Calculated properties

According to r2SCAN, La14MgBi (P4/mmm) has a nearest neighbours (La–Mg) of 3.65 Å, a nearest neighbours (La–Bi) of 3.66 Å and a nearest neighbours (La–La) of 3.66 Å.